Relaxed structures from a DFT study of Ru(EtCp)2 adsorbed on GaN(0001), with OH on three in four of the top Ga atoms and H2O on the rest

They can include metastable forms and reference structures, such as a clean host or a free molecule. Learned potentials proposed many of the starting structures, and made any amorphous part.

A slab (C14Ga48H42N48O12Ru), relaxed in r2SCAN+rVV10 with the first 57 atoms held:
165
Lattice="11.0056 0 0 -5.5028 9.5311 0 0 0 36" pbc="T T F"
H 1.828 0.011 5
H -0.904 1.588 5.001
H 1.827 3.166 5.001
H 7.331 3.188 5
H 4.599 4.765 5.001
H 7.33 6.343 5
H 1.828 6.365 5.001
H -0.904 7.942 5.001
H 1.827 9.52 5.001
N 7.339 0.003 6.021
N 4.586 1.588 5.954
N 10.085 1.588 6.021
N 1.836 3.18 6.021
N 7.339 3.174 6.02
N -0.917 4.766 5.954
N 4.582 4.765 6.021
N -3.667 6.357 6.02
N 1.836 6.351 6.021
N -0.921 7.942 6.021
N 4.586 7.942 5.954
N -3.667 9.528 6.02
Ga 3.708 0.068 6.604
Ga 0.917 1.588 6.64
Ga 6.341 1.589 6.604
Ga 3.708 3.109 6.604
Ga -1.795 3.245 6.604
Ga 0.839 4.766 6.604
Ga 6.42 4.765 6.64
Ga -1.795 6.286 6.604
Ga 3.708 6.422 6.604
Ga 0.917 7.942 6.64
Ga 6.342 7.943 6.604
Ga 3.708 9.463 6.603
N 3.668 0 8.56
N 9.171 0 8.56
N 0.917 1.589 8.56
N 6.42 1.589 8.56
N -1.834 3.177 8.56
N 3.668 3.177 8.56
N 0.917 4.766 8.56
N 6.42 4.766 8.56
N -1.834 6.354 8.56
N 3.668 6.354 8.56
N -4.586 7.943 8.56
N 0.917 7.943 8.56
Ga 1.834 0 9.198
Ga 7.337 0 9.198
Ga -0.917 1.589 9.198
Ga 4.586 1.589 9.198
Ga 1.834 3.177 9.198
Ga 7.337 3.177 9.198
Ga -0.917 4.766 9.198
Ga 4.586 4.766 9.198
Ga -3.668 6.354 9.198
Ga 1.834 6.354 9.198
Ga -0.917 7.943 9.198
Ga 4.586 7.943 9.198
N -0.91 1.6 11.131
N 1.837 3.172 11.142
N 7.335 3.162 11.147
N -0.916 4.773 11.139
N 4.587 4.768 11.143
N 7.336 6.339 11.133
N 1.831 6.354 11.138
N -0.914 7.941 11.143
N 4.586 7.954 11.136
N -3.664 9.524 11.131
N 7.327 0 11.151
N 4.591 1.59 11.158
Ga 9.169 0.021 11.771
Ga 0.921 1.574 11.779
Ga 6.419 1.584 11.835
Ga -1.83 3.188 11.789
Ga 3.671 3.178 11.787
Ga 0.914 4.764 11.784
Ga 6.427 4.751 11.787
Ga -1.839 6.355 11.798
Ga 3.666 6.367 11.765
Ga -4.578 7.932 11.768
Ga 0.915 7.936 11.806
Ga -1.834 9.527 11.796
N 9.182 0.04 13.705
N 0.935 1.564 13.711
N -1.826 3.199 13.72
N 6.419 4.732 13.724
N 0.921 4.756 13.729
N -1.856 6.354 13.737
N 3.677 6.386 13.71
N 0.92 7.917 13.748
N 6.425 7.921 13.701
N -1.841 9.525 13.733
N 6.416 1.572 13.823
N 3.668 3.196 13.753
Ga 1.821 3.165 14.304
Ga 4.595 4.789 14.288
Ga 4.599 7.98 14.268
Ga -0.897 1.622 14.36
Ga 4.556 1.576 14.407
Ga 7.366 3.171 14.413
Ga -0.916 4.779 14.394
Ga 1.847 6.336 14.384
Ga 7.32 6.339 14.381
Ga -0.929 7.936 14.387
Ga -3.668 9.507 14.381
Ga 1.858 9.493 14.395
O 4.163 1.74 16.2
O -0.646 1.803 16.172
O 1.841 2.895 16.225
O 7.738 3.38 16.208
O -0.684 5.062 16.193
O 4.584 5.091 16.207
O 2.173 6.115 16.19
O 6.971 6.261 16.2
O -0.939 8.082 16.206
O 4.656 8.221 16.191
O 2.22 9.269 16.192
O -3.978 9.379 16.2
H 2.673 2.338 16.414
H 3.704 5.551 16.414
H 5.389 5.671 16.4
H 3.816 8.72 16.424
H 5.499 8.751 16.395
H 1.001 2.402 16.452
H 7.41 5.462 16.535
H 9.571 2.219 16.552
H 1.436 5.643 16.607
H -0.87 7.187 16.574
H -3.384 8.715 16.582
H 1.576 8.67 16.595
H 4.323 0.949 16.735
H -1.303 4.533 16.709
H 7.1 3.021 16.838
H 6.498 1.128 17.552
H 4.99 3.305 18.167
H -1.888 8.529 18.257
H 9.491 0.828 18.45
C 6.38 1.58 18.526
H 0.423 7.398 18.589
H -0.946 6.292 18.698
H 2.121 1.153 18.878
C 5.599 2.737 18.855
H 2.219 8.721 19.112
C -0.07 6.666 19.233
C -1.983 8.973 19.236
H 0.61 5.826 19.38
C 9.435 0.446 19.471
C 2.743 0.596 19.563
H 4.643 9.152 19.56
C 7.024 1.107 19.716
C 2.509 9.519 19.801
Ru 4.85 1.018 19.961
H 9.757 1.243 20.146
C 5.756 2.98 20.254
C -1.322 8.515 20.422
C -0.47 7.291 20.563
C 6.628 1.978 20.781
H 5.294 3.778 20.814
H 2.481 9.089 20.807
C 2.918 0.862 20.955
H 0.423 7.54 21.144
H -1.019 6.549 21.156
H 2.461 1.666 21.512
C -1.697 9.403 21.481
H 6.942 1.888 21.811
H -1.371 9.326 22.508

A slab (C14Ga48H42N48O12Ru), relaxed in r2SCAN+rVV10 with the first 57 atoms held:
165
Lattice="11.0056 0 0 -5.5028 9.5311 0 0 0 36" pbc="T T F"
H 1.828 0.011 5
H -0.904 1.588 5.001
H 1.827 3.166 5.001
H 7.331 3.188 5
H 4.599 4.765 5.001
H 7.33 6.343 5
H 1.828 6.365 5.001
H -0.904 7.942 5.001
H 1.827 9.52 5.001
N 7.339 0.003 6.021
N 4.586 1.588 5.954
N 10.085 1.588 6.021
N 1.836 3.18 6.021
N 7.339 3.174 6.02
N -0.917 4.766 5.954
N 4.582 4.765 6.021
N -3.667 6.357 6.02
N 1.836 6.351 6.021
N -0.921 7.942 6.021
N 4.586 7.942 5.954
N -3.667 9.528 6.02
Ga 3.708 0.068 6.604
Ga 0.917 1.588 6.64
Ga 6.341 1.589 6.604
Ga 3.708 3.109 6.604
Ga -1.795 3.245 6.604
Ga 0.839 4.766 6.604
Ga 6.42 4.765 6.64
Ga -1.795 6.286 6.604
Ga 3.708 6.422 6.604
Ga 0.917 7.942 6.64
Ga 6.342 7.943 6.604
Ga 3.708 9.463 6.603
N 3.668 0 8.56
N 9.171 0 8.56
N 0.917 1.589 8.56
N 6.42 1.589 8.56
N -1.834 3.177 8.56
N 3.668 3.177 8.56
N 0.917 4.766 8.56
N 6.42 4.766 8.56
N -1.834 6.354 8.56
N 3.668 6.354 8.56
N -4.586 7.943 8.56
N 0.917 7.943 8.56
Ga 1.834 0 9.198
Ga 7.337 0 9.198
Ga -0.917 1.589 9.198
Ga 4.586 1.589 9.198
Ga 1.834 3.177 9.198
Ga 7.337 3.177 9.198
Ga -0.917 4.766 9.198
Ga 4.586 4.766 9.198
Ga -3.668 6.354 9.198
Ga 1.834 6.354 9.198
Ga -0.917 7.943 9.198
Ga 4.586 7.943 9.198
N -0.914 1.599 11.132
N 1.836 3.174 11.143
N 7.336 3.164 11.144
N -0.915 4.772 11.138
N 4.585 4.77 11.143
N 7.335 6.341 11.13
N 1.827 6.36 11.146
N -0.91 7.941 11.145
N 4.584 7.955 11.136
N -3.668 9.525 11.128
N 4.591 1.593 11.153
N 1.822 9.527 11.155
Ga 9.167 0.019 11.777
Ga 0.918 1.576 11.776
Ga 6.42 1.584 11.829
Ga -1.83 3.188 11.789
Ga 3.67 3.179 11.786
Ga 0.913 4.765 11.788
Ga 6.427 4.753 11.783
Ga -1.84 6.354 11.793
Ga 3.665 6.369 11.768
Ga -4.581 7.932 11.767
Ga 0.914 7.94 11.829
Ga -1.836 9.529 11.782
N 3.656 0.001 13.709
N 9.176 0.036 13.712
N 0.931 1.567 13.706
N -1.826 3.198 13.721
N 6.42 4.735 13.716
N 0.92 4.756 13.735
N -1.858 6.351 13.728
N 3.677 6.388 13.714
N 6.423 7.921 13.699
N 6.414 1.577 13.809
N 3.668 3.198 13.753
N 0.912 7.926 13.796
Ga 1.823 3.163 14.305
Ga 4.598 4.79 14.286
Ga 4.6 7.98 14.275
Ga -0.899 1.62 14.362
Ga 4.557 1.576 14.386
Ga 7.363 3.173 14.404
Ga -0.919 4.781 14.395
Ga 1.85 6.332 14.398
Ga 7.32 6.34 14.379
Ga -0.956 7.941 14.382
Ga -3.67 9.51 14.369
Ga 1.855 9.514 14.426
O 4.217 1.613 16.199
O -0.61 1.839 16.168
O 1.858 2.868 16.225
O 7.714 3.379 16.205
O 4.614 5.049 16.204
O -0.725 5.099 16.193
O 2.23 6.057 16.182
O 6.969 6.242 16.198
O -1.209 8.119 16.187
O 4.68 8.243 16.195
O -3.959 9.374 16.191
O 2.331 9.459 16.2
H 2.659 2.289 16.421
H 3.729 5.504 16.416
H 5.42 5.632 16.392
H 5.552 8.742 16.381
H 3.868 8.788 16.428
H 1.002 2.394 16.451
H 7.418 5.444 16.526
H -3.305 8.746 16.54
H 4.233 0.708 16.551
H 9.598 2.232 16.553
H 1.493 5.633 16.644
H -1.177 7.234 16.583
H -1.297 4.519 16.709
H 7.068 2.997 16.81
H 1.671 9.285 16.886
H 0.589 7.564 17.664
H 5.794 1.821 17.966
H 8.478 1.445 18.223
H 3.638 2.745 18.619
H -1.789 5.788 18.611
C 0.803 7.571 18.721
H -1.889 8.295 18.668
H 3.026 7.329 18.783
H 3.402 1.023 18.913
C 6.353 1.737 18.89
C 7.768 1.544 19.029
H -3.325 6.358 19.274
C 2.093 7.439 19.316
C 3.38 2.009 19.381
C -2.248 6.319 19.448
C -1.658 7.727 19.572
H 2.358 2.206 19.708
C -0.176 7.692 19.762
Ru 1.236 9.363 19.893
C 5.772 1.787 20.199
C 8.065 1.475 20.422
H -2.064 5.732 20.35
H -2.124 8.256 20.409
C 4.347 2.079 20.555
C 1.925 7.479 20.734
H 9.044 1.333 20.854
H 4.304 3.084 20.992
C 0.529 7.629 21.006
C 6.839 1.614 21.139
H 4.032 1.394 21.348
H 2.713 7.408 21.468
H 0.078 7.686 21.985
H 6.726 1.604 22.213

A slab (C14Ga48H42N48O12Ru), relaxed in r2SCAN+rVV10 with the first 57 atoms held:
165
Lattice="11.0056 0 0 -5.5028 9.5311 0 0 0 36" pbc="T T F"
H 1.828 0.011 5
H -0.904 1.588 5.001
H 1.827 3.166 5.001
H 7.331 3.188 5
H 4.599 4.765 5.001
H 7.33 6.343 5
H 1.828 6.365 5.001
H -0.904 7.942 5.001
H 1.827 9.52 5.001
N 7.339 0.003 6.021
N 4.586 1.588 5.954
N 10.085 1.588 6.021
N 1.836 3.18 6.021
N 7.339 3.174 6.02
N -0.917 4.766 5.954
N 4.582 4.765 6.021
N -3.667 6.357 6.02
N 1.836 6.351 6.021
N -0.921 7.942 6.021
N 4.586 7.942 5.954
N -3.667 9.528 6.02
Ga 3.708 0.068 6.604
Ga 0.917 1.588 6.64
Ga 6.341 1.589 6.604
Ga 3.708 3.109 6.604
Ga -1.795 3.245 6.604
Ga 0.839 4.766 6.604
Ga 6.42 4.765 6.64
Ga -1.795 6.286 6.604
Ga 3.708 6.422 6.604
Ga 0.917 7.942 6.64
Ga 6.342 7.943 6.604
Ga 3.708 9.463 6.603
N 3.668 0 8.56
N 9.171 0 8.56
N 0.917 1.589 8.56
N 6.42 1.589 8.56
N -1.834 3.177 8.56
N 3.668 3.177 8.56
N 0.917 4.766 8.56
N 6.42 4.766 8.56
N -1.834 6.354 8.56
N 3.668 6.354 8.56
N -4.586 7.943 8.56
N 0.917 7.943 8.56
Ga 1.834 0 9.198
Ga 7.337 0 9.198
Ga -0.917 1.589 9.198
Ga 4.586 1.589 9.198
Ga 1.834 3.177 9.198
Ga 7.337 3.177 9.198
Ga -0.917 4.766 9.198
Ga 4.586 4.766 9.198
Ga -3.668 6.354 9.198
Ga 1.834 6.354 9.198
Ga -0.917 7.943 9.198
Ga 4.586 7.943 9.198
N -0.912 1.602 11.133
N 1.835 3.172 11.143
N 7.337 3.164 11.144
N -0.918 4.775 11.143
N 4.585 4.77 11.141
N 7.339 6.341 11.134
N 1.829 6.356 11.141
N -0.912 7.942 11.145
N 4.584 7.956 11.136
N -3.667 9.525 11.13
N 1.825 9.529 11.15
N 4.59 1.591 11.154
Ga 9.168 0.022 11.774
Ga 0.919 1.575 11.781
Ga 6.419 1.583 11.825
Ga -1.831 3.19 11.794
Ga 3.67 3.179 11.783
Ga 0.913 4.764 11.786
Ga 6.426 4.753 11.78
Ga -1.837 6.359 11.805
Ga 3.665 6.369 11.765
Ga -4.58 7.932 11.767
Ga 0.916 7.939 11.814
Ga -1.836 9.528 11.79
N 9.18 0.042 13.709
N 0.932 1.564 13.714
N -1.829 3.201 13.73
N 3.668 3.199 13.748
N 6.417 4.733 13.712
N 0.921 4.754 13.732
N 3.676 6.388 13.711
N 6.422 7.92 13.7
N -1.844 9.529 13.722
N 6.414 1.571 13.8
N -1.853 6.364 13.752
N 0.923 7.922 13.765
Ga 1.823 3.162 14.303
Ga 4.595 4.791 14.285
Ga 4.597 7.982 14.269
Ga -0.899 1.623 14.371
Ga 4.56 1.581 14.388
Ga 7.355 3.167 14.401
Ga -0.916 4.78 14.401
Ga 1.847 6.335 14.387
Ga 7.314 6.337 14.379
Ga -0.928 7.949 14.395
Ga -3.668 9.504 14.376
Ga 1.857 9.507 14.407
O 4.226 1.665 16.201
O -0.615 1.799 16.178
O 1.883 2.871 16.224
O 7.622 3.357 16.215
O -0.665 5.075 16.19
O 4.555 5.063 16.204
O 2.174 6.096 16.19
O 6.957 6.215 16.192
O 4.653 8.227 16.192
O -0.946 8.259 16.203
O -3.967 9.35 16.196
O 2.251 9.389 16.205
H 2.71 2.314 16.413
H 3.665 5.519 16.404
H 5.347 5.649 16.407
H 5.509 8.74 16.391
H 3.829 8.751 16.426
H 1.047 2.384 16.47
H 7.322 5.362 16.489
H 4.319 0.77 16.567
H 9.593 2.139 16.606
H 1.438 5.617 16.601
H -3.361 8.703 16.586
H -1.287 4.586 16.741
H -0.834 7.436 16.697
H 1.562 8.923 16.695
H 6.96 2.913 16.759
H -2.214 6.444 17.85
H 2.86 0.55 18.164
H 5.607 0.054 18.293
H 0.475 6.864 18.436
H 5.386 2.536 18.473
H 0.382 4.343 18.491
H 7.08 2.045 18.721
C -2.225 6.358 18.926
H 1.978 4.933 18.964
C 6.067 1.992 19.132
C 3.011 0.448 19.228
C 0.924 4.911 19.25
C 5.625 0.534 19.277
C 0.357 6.327 19.383
H 6.585 6.258 19.355
C -3.407 6.261 19.725
C -1.082 6.333 19.79
C 4.274 0.398 19.903
H 0.853 9.516 19.878
H 0.909 0.36 19.993
H 6.077 2.499 20.099
H 0.941 6.884 20.123
C 1.969 0.351 20.199
H 0.843 4.369 20.194
Ru -2.313 8.071 20.27
C -3.002 6.171 21.091
C -1.575 6.216 21.131
C 3.995 0.275 21.303
C 2.578 0.243 21.486
H 7.347 6.086 21.944
H -0.962 6.167 22.019
H 4.738 0.216 22.085
H 2.061 0.155 22.428

A slab (C14Ga48H42N48O12Ru), relaxed in r2SCAN+rVV10 with the first 57 atoms held:
165
Lattice="11.0056 0 0 -5.5028 9.5311 0 0 0 36" pbc="T T F"
H 1.828 0.011 5
H -0.904 1.588 5.001
H 1.827 3.166 5.001
H 7.331 3.188 5
H 4.599 4.765 5.001
H 7.33 6.343 5
H 1.828 6.365 5.001
H -0.904 7.942 5.001
H 1.827 9.52 5.001
N 7.339 0.003 6.021
N 4.586 1.588 5.954
N 10.085 1.588 6.021
N 1.836 3.18 6.021
N 7.339 3.174 6.02
N -0.917 4.766 5.954
N 4.582 4.765 6.021
N -3.667 6.357 6.02
N 1.836 6.351 6.021
N -0.921 7.942 6.021
N 4.586 7.942 5.954
N -3.667 9.528 6.02
Ga 3.708 0.068 6.604
Ga 0.917 1.588 6.64
Ga 6.341 1.589 6.604
Ga 3.708 3.109 6.604
Ga -1.795 3.245 6.604
Ga 0.839 4.766 6.604
Ga 6.42 4.765 6.64
Ga -1.795 6.286 6.604
Ga 3.708 6.422 6.604
Ga 0.917 7.942 6.64
Ga 6.342 7.943 6.604
Ga 3.708 9.463 6.603
N 3.668 0 8.56
N 9.171 0 8.56
N 0.917 1.589 8.56
N 6.42 1.589 8.56
N -1.834 3.177 8.56
N 3.668 3.177 8.56
N 0.917 4.766 8.56
N 6.42 4.766 8.56
N -1.834 6.354 8.56
N 3.668 6.354 8.56
N -4.586 7.943 8.56
N 0.917 7.943 8.56
Ga 1.834 0 9.198
Ga 7.337 0 9.198
Ga -0.917 1.589 9.198
Ga 4.586 1.589 9.198
Ga 1.834 3.177 9.198
Ga 7.337 3.177 9.198
Ga -0.917 4.766 9.198
Ga 4.586 4.766 9.198
Ga -3.668 6.354 9.198
Ga 1.834 6.354 9.198
Ga -0.917 7.943 9.198
Ga 4.586 7.943 9.198
N -0.911 1.6 11.131
N 1.837 3.175 11.145
N 7.335 3.163 11.144
N -0.915 4.774 11.141
N 4.589 4.768 11.143
N 7.338 6.34 11.132
N 1.829 6.356 11.143
N -0.91 7.944 11.143
N 4.584 7.955 11.135
N -3.665 9.525 11.131
N 1.824 9.529 11.15
N 4.589 1.592 11.154
Ga 9.167 0.02 11.772
Ga 0.92 1.576 11.776
Ga 6.418 1.582 11.828
Ga -1.832 3.188 11.787
Ga 3.673 3.179 11.788
Ga 0.913 4.766 11.792
Ga 6.429 4.752 11.786
Ga -1.836 6.36 11.796
Ga 3.666 6.367 11.764
Ga -4.58 7.931 11.766
Ga 0.916 7.939 11.817
Ga -1.833 9.529 11.793
N 9.179 0.039 13.706
N 0.933 1.566 13.707
N -1.831 3.196 13.719
N 6.427 4.735 13.723
N 0.918 4.756 13.746
N -1.849 6.364 13.734
N 3.678 6.384 13.707
N 6.422 7.918 13.698
N -1.841 9.53 13.728
N 6.411 1.57 13.802
N 3.672 3.2 13.757
N 0.921 7.923 13.769
Ga 1.824 3.161 14.304
Ga 4.603 4.793 14.29
Ga 4.596 7.979 14.265
Ga -0.898 1.621 14.36
Ga 4.56 1.579 14.403
Ga 7.36 3.162 14.406
Ga -0.929 4.778 14.388
Ga 1.852 6.338 14.392
Ga 7.328 6.34 14.376
Ga -0.931 7.945 14.398
Ga -3.67 9.507 14.367
Ga 1.857 9.508 14.409
O 4.223 1.676 16.219
O -0.625 1.804 16.166
O 1.885 2.876 16.22
O 7.644 3.263 16.222
O -0.846 5.065 16.195
O 4.64 5.084 16.204
O 2.261 6.154 16.18
O 6.996 6.283 16.201
O -0.991 8.145 16.218
O 4.644 8.226 16.189
O -3.95 9.355 16.188
O 2.242 9.385 16.209
H 2.708 2.314 16.416
H 3.781 5.571 16.424
H 5.465 5.642 16.392
H 3.813 8.738 16.426
H 5.489 8.743 16.392
H 1.05 2.412 16.501
H -3.362 8.665 16.53
H 4.276 0.793 16.617
H 9.559 2.096 16.586
H 7.511 5.556 16.582
H -0.977 7.272 16.636
H 6.947 2.836 16.734
H -1.336 4.388 16.677
H 1.556 5.765 16.711
H 1.566 8.891 16.69
H 0.437 4.792 18.051
H 0.859 0.654 18.225
H 2.935 3.817 18.405
H -1.673 5.841 18.531
H -2.406 9.37 18.497
H 9.463 1.706 18.83
C 0.95 4.677 18.996
C 0.513 0.902 19.218
H 3.664 1.353 19.207
C 2.263 4.141 19.185
H -2.137 4.341 19.343
C 3.515 0.288 19.401
C -0.76 1.468 19.535
C -1.977 5.413 19.489
H -1.014 9.357 19.576
H -2.927 5.871 19.768
Ru 0.808 2.848 20.176
C 0.399 4.997 20.279
C 1.241 0.718 20.437
C 2.589 0.085 20.594
C 2.53 4.123 20.586
C -0.917 5.656 20.558
H -0.753 6.737 20.658
H -3.051 8.539 20.763
C -0.83 1.639 20.951
H 3.44 3.777 21.054
C 1.383 4.645 21.258
H 3.057 0.478 21.502
C 0.404 1.177 21.505
H 9.34 2.039 21.504
H -1.281 5.314 21.531
H 1.272 4.765 22.326
H 0.667 1.17 22.552

A slab (C14Ga48H42N48O12Ru), relaxed in r2SCAN+rVV10 with the first 57 atoms held:
165
Lattice="11.0056 0 0 -5.5028 9.5311 0 0 0 36" pbc="T T F"
H 1.828 0.011 5
H -0.904 1.588 5.001
H 1.827 3.166 5.001
H 7.331 3.188 5
H 4.599 4.765 5.001
H 7.33 6.343 5
H 1.828 6.365 5.001
H -0.904 7.942 5.001
H 1.827 9.52 5.001
N 7.339 0.003 6.021
N 4.586 1.588 5.954
N 10.085 1.588 6.021
N 1.836 3.18 6.021
N 7.339 3.174 6.02
N -0.917 4.766 5.954
N 4.582 4.765 6.021
N -3.667 6.357 6.02
N 1.836 6.351 6.021
N -0.921 7.942 6.021
N 4.586 7.942 5.954
N -3.667 9.528 6.02
Ga 3.708 0.068 6.604
Ga 0.917 1.588 6.64
Ga 6.341 1.589 6.604
Ga 3.708 3.109 6.604
Ga -1.795 3.245 6.604
Ga 0.839 4.766 6.604
Ga 6.42 4.765 6.64
Ga -1.795 6.286 6.604
Ga 3.708 6.422 6.604
Ga 0.917 7.942 6.64
Ga 6.342 7.943 6.604
Ga 3.708 9.463 6.603
N 3.668 0 8.56
N 9.171 0 8.56
N 0.917 1.589 8.56
N 6.42 1.589 8.56
N -1.834 3.177 8.56
N 3.668 3.177 8.56
N 0.917 4.766 8.56
N 6.42 4.766 8.56
N -1.834 6.354 8.56
N 3.668 6.354 8.56
N -4.586 7.943 8.56
N 0.917 7.943 8.56
Ga 1.834 0 9.198
Ga 7.337 0 9.198
Ga -0.917 1.589 9.198
Ga 4.586 1.589 9.198
Ga 1.834 3.177 9.198
Ga 7.337 3.177 9.198
Ga -0.917 4.766 9.198
Ga 4.586 4.766 9.198
Ga -3.668 6.354 9.198
Ga 1.834 6.354 9.198
Ga -0.917 7.943 9.198
Ga 4.586 7.943 9.198
N -0.913 1.603 11.134
N 1.836 3.172 11.143
N 7.335 3.163 11.143
N -0.916 4.774 11.142
N 4.587 4.77 11.142
N 7.34 6.342 11.134
N 1.828 6.355 11.141
N -0.913 7.941 11.144
N 4.585 7.956 11.136
N -3.668 9.526 11.131
N 1.825 9.526 11.149
N 4.588 1.59 11.153
Ga 9.168 0.022 11.773
Ga 0.917 1.576 11.78
Ga 6.418 1.581 11.821
Ga -1.834 3.192 11.795
Ga 3.671 3.178 11.783
Ga 0.913 4.763 11.789
Ga 6.429 4.753 11.782
Ga -1.835 6.358 11.804
Ga 3.664 6.369 11.763
Ga -4.58 7.931 11.769
Ga 0.914 7.936 11.816
Ga -1.837 9.526 11.789
N 9.18 0.043 13.709
N 0.928 1.567 13.714
N -1.837 3.206 13.729
N 3.672 3.198 13.75
N 6.423 4.736 13.715
N 0.922 4.751 13.737
N -1.848 6.361 13.748
N 3.674 6.389 13.707
N 6.423 7.918 13.703
N -1.848 9.526 13.722
N 6.411 1.566 13.791
N 0.916 7.918 13.767
Ga 1.827 3.161 14.304
Ga 4.6 4.795 14.275
Ga 4.596 7.981 14.267
Ga -0.904 1.629 14.364
Ga 4.561 1.575 14.381
Ga 7.347 3.162 14.409
Ga -0.921 4.781 14.406
Ga 1.848 6.334 14.393
Ga 7.325 6.337 14.379
Ga -0.934 7.947 14.401
Ga -3.672 9.508 14.375
Ga 1.855 9.504 14.398
O 4.219 1.653 16.193
O -0.653 1.869 16.171
O 1.908 2.863 16.228
O 7.598 3.26 16.222
O -0.75 5.14 16.199
O 4.64 5.083 16.185
O 2.218 6.106 16.186
O 6.993 6.247 16.202
O -1.005 8.179 16.219
O 4.666 8.229 16.189
O 2.238 9.347 16.193
O -3.972 9.387 16.197
H 2.745 2.305 16.403
H 3.776 5.546 16.424
H 5.472 5.638 16.38
H 3.835 8.729 16.439
H 5.518 8.749 16.39
H 1.093 2.361 16.487
H 4.314 0.773 16.591
H 9.517 2.148 16.575
H 7.508 5.503 16.556
H 1.468 5.682 16.628
H -3.34 8.761 16.58
H -0.873 4.358 16.748
H -0.966 7.314 16.653
H 1.543 8.883 16.677
H 6.894 2.881 16.765
H 4.762 3.265 17.875
H 8.01 1.362 17.986
H -2.289 4.017 18.421
H -0.128 2.706 18.649
H 6.317 5.417 18.684
H 3.926 6.264 18.689
C 4.716 3.155 18.946
H 0.132 4.433 18.955
C 7.954 1.425 19.062
H 3.73 1.156 19.191
H 5.066 7.503 19.225
C -0.372 3.534 19.319
C -1.889 3.739 19.402
C 4.639 6.529 19.473
C 4.161 2.037 19.642
C 5.732 5.464 19.608
H 1.506 8.995 19.596
C 7.426 0.408 19.915
C 8.411 2.511 19.878
C 5.171 4.112 19.908
H -2.112 4.573 20.075
Ru 6.267 2.241 20.187
H 0.043 3.293 20.299
H 6.429 5.753 20.4
H 4.079 6.63 20.404
C 4.264 2.298 21.043
C 8.164 2.146 21.241
C 4.886 3.575 21.205
C 7.555 0.854 21.265
H 3.933 1.647 21.837
H 7.249 0.311 22.146
H 8.402 2.752 22.104
H 5.104 4.059 22.146
